Calculated properties

DFT-PBE predicts that SnGe2SeTe2 (P3m1) has an elastic constant C13 of 18.99 GPa, an elastic constant C33 of 33.24 GPa, an elastic constant C44 of 23.65 GPa, a Poisson's ratio (Hill) of 0.223, a polycrystalline longitudinal sound velocity of 3.209 km s⁻¹ and a transverse sound velocity vt of the polycrystalline aggregate of 1.916 km s⁻¹.

DFT-PBEsol predicts that Ge3Si3N8 (R-3m) has an elastic constant C13 of 85.84 GPa, an elastic constant C33 of 638.8 GPa and an elastic constant C44 of 180.4 GPa.